First-principles data

compound	symmetry	system	observed	method	remark	mean electron mass [m_e]
NbTaLiNaO$_6$	R3	+2.4% uniaxial strain along [0001]	-	PBE	doubtful	2.97
Mg2GaAl3O8	Cm	-	-	mBJ	-	0.41
Sn3Si3N8	Pm	-1.2% biaxial strain in the (010) plane	-	PBEsol	-	0.30
Y$_2$LuLaO$_6$	Pm	-3% uniaxial strain along [010]	-	LDA	-	0.92
orthorhombic ZnGeN2	Pna21	+4.5% biaxial strain in the (001) plane, other dimensions held	-	LDA	-	0.15
ferroelectric LN	R3c	+0.5% uniaxial strain along [1-100]	-	PBE	doubtful	1.14
Zn2CdSe3	Cmc21	-	-	LDA	-	0.07
ZnHgS$_2$	P3m1	-	-	PBE	-	0.08
2H-silicon carbide	P6$_3$mc	-	SiC (phase not stated): electron mass = 0.6 m_e (mean value)	LDA	-	0.35
yttrium indium oxide	R32	-	-	PBEsol	-	0.32
α-cristobalite-like carbon dioxide	P4$_1$2$_1$2	-	-	GLLB-SC	doubtful	1.24
Al$_2$BiLaO$_6$	R32	-	-	PBE	-	0.33
spinel Sn$_2$SiN$_4$	-	-	-	r2SCAN	-	0.21
CoAlO3	R-3	at 6 GPa	-	PBE	-	1.78
Zr3Ge3N8	R3	-1% biaxial strain in the (0001) plane	-	GLLB-SC	-	0.95
Ca$_{10}$As$_5$ClBr$_4$	R$\bar{3}$m	-	-	PBE	-	0.27
Ga$_5$In$_3$Se$_6$S$_2$	P3m1	+2% biaxial strain in the (0001) plane, other dimensions held	-	r2SCAN+D3(BJ)	-	0.14
SnGe$_3$Si$_2$N$_8$	Imm2	-1% biaxial strain in the (001) plane	-	PBE	-	0.26
Al$_2$LuScO$_6$	I$\bar{4}$2m	-	-	LDA	-	1.12
Al$_5$InSb$_6$	P31m	-	-	PBE	-	0.15
tetragonal barium titanium oxide	P4mm	-1.2% biaxial strain in the (110) plane	BaTiO3 (P4mm): electron mass = 6.5 m_e (n-type)	PBEsol	-	0.61
Sc$_2$RbCsSe$_4$	C2/m	-0.5% uniaxial strain along [001]	-	PBE	doubtful	0.65
CdPb$_3$SeTe$_3$	Amm2	-	-	PBEsol	-	0.21
TiZrSrBaO$_6$	Pmm2	+3% biaxial strain in the (001) plane	-	rSCAN	-	1.69
BeCdSSe	P3m1	-	-	PBE	-	0.16
Sn$_3$Cd$_3$Mg$_2$O$_8$	C2	-	-	PBE+D3	-	1.03
GaInCu$_2$O$_4$	C2/m	+1% uniaxial strain along [001]	-	LDA	-	0.46
MnCdCl$_4$	-	two-dimensional crystal	-	PBE+U	-	0.47
Zr$_2$HfSr$_3$O$_9$	P4/mmm	-	-	r2SCAN	-	0.52
Y6AlGaN8	C2/m	-	-	PBE	doubtful	0.28
TiTlCsCl$_6$	P3m1	-	-	PBE	doubtful	3.02
yttrium tantalate	P2$_1$	-	-	PBE	-	1.50